formula  symmetry  system  theory  remark  length of the most stretched Si–C bond at 10.6% tensile strain [angstrom]  length of the most stretched Si–C bond at 11.2% tensile strain [angstrom]  length of the most stretched Si–C bond at 12.5% tensile strain [angstrom]  length of the most stretched Si–C bond at 15% tensile strain [angstrom]  length of the most stretched Si–C bond at 17.5% tensile strain [angstrom]  length of the most stretched Si–C bond at 18.8% tensile strain [angstrom]
Si  Fd-3m  ordered alloy with C on 1 of 16 Si sites, neutral Si15C cell of symmetry F-43m, in tension along [111], other stresses relaxed  r2SCAN  the structure may change to another form before the highest stress  2.728  2.818  3.018  3.349  3.710  3.842